We ran SevenNet-0 (machine-learned potential) on the point defect Li_{Ag} in Au3Ag (#65) (1-in-8 replacement) and found that its substitution energy is -1.1 eV.
When a (110)-oriented surface of CsKSiH6 (#216) (5.7 Å slab) is calculated with DFT-r2SCAN, the electron affinity is 1.5 eV.
When a (010)-oriented surface of K2Cd3SnP4 (#8) (4.3 Å slab) is calculated with PET-MAD-S 1.6+D3(BJ) (machine-learned potential), the surface energy σ is 0.6 J/m^2.
When a (010)-oriented surface of MnTiVS4 (#8) (6.5 Å slab) is calculated with DFT-r2SCAN, the maximum spin magnetic moment on a single atom is 4.401 Bohr magnetons.
When the point defect Vac_{N}[0] (site 3 of 4) in ordered Sn1.5GeSi0.5N4 (#160) (56 atoms/cell) is calculated with DFT (LDA) (remark: doubtful: the moment doesn't fit the electron count, so bands are partly filled on this k-mesh), the cell spin magnetic moment is 0.500 Bohr magnetons and the maximum spin magnetic moment on a single atom is 0.315 Bohr magnetons.
We ran PBEsol+DMFT on the (001) surface of HfTiGe (I4/mmm) (22.1 Å film) and found that its largest paramagnetic-state d-shell local moment at long times is 0.329 Bohr magnetons, its max. instantaneous d moment is 1.663 Bohr magnetons and its quasiparticle mass renormalization is 1.201.
When a neutral Mg-on-In antisite (4-fold site) in MgSnIn4Se8 (R3m) (28-atom cell) is calculated with DFT-r2SCAN, the density of states N(E) averaged over approximately E_F ± 0.4 eV is 0.177 states/eV per atom.
When a neutral Li-on-Zr antisite in Rb2Li2ZrTe4 (C2) (36-atom cell) is calculated with DFT-PBEsol (remark: doubtful: the moment doesn't fit the electron count, so bands are partly filled on this k-mesh), the cell spin magnetic moment is 0.749 Bohr magnetons and the maximum spin magnetic moment on a single atom is 0.107 Bohr magnetons.
When a (110)-oriented surface of Mg2Rh3In (#123) (4.4 Å slab) is calculated with DFT-HSE06, the density of states N(E) averaged over approximately E_F ± 0.2 eV is 0.433 states/eV per atom.
When Fe (#225) is calculated with WC (remark: doubtful), the density of states N(E) averaged over approximately E_F ± 0.4 eV is 1.634 states/eV per atom.
When Fe6Ga (#166) is calculated with HISS, the density of states N(E) averaged over approximately E_F ± 0.2 eV is 0.243 states/eV per atom, the spin polarization near the Fermi level is -8.43 % and the maximum spin magnetic moment on a single atom is 3.038 Bohr magnetons.
When the point defect Hf_{In}[0] in Hf3Zr3In (#176) (28-atom simulation cell, with respect to the elemental phases) is calculated with DFT-HSE06 (remark: doubtful: it includes the strain energy of another functional's geometry), the ΔE_f is 0.5 eV.